Calculated properties

Crystal	Case	Method	Remark	ΔE of dissociation at 0 K [eV]
gas-phase dissociation Zr(iPr)Cl3⁻ → ZrCl3⁻ + iPr	-	ωB97M-V//ωB97X-D3(BJ)	not checked against measurements; a ground state's spin is unsure	2.47
gas-phase dissociation c-C4F6⁺ → C4F5⁺ (SMILES F[C]1C(F)=C(F)C1(F)F) + F	parent molecule: hexafluorocyclobutene	ωB97M-V//ωB97X-D3(BJ)	not checked against measurements	2.07
RuOBr₄⁻(g) → RuOBr₃(g) + Br⁻(g)	-	ωB97M-V//ωB97X-D3(BJ)	not checked against measurements	2.22
the gas-phase dissociation Cu(acac)⁺ → Cu + acac⁺ (rearranged)	acac: acetylacetonato	ωB97M-V//ωB97X-D3(BJ)	not checked against measurements; the double hybrid and the other functionals disagree	3.96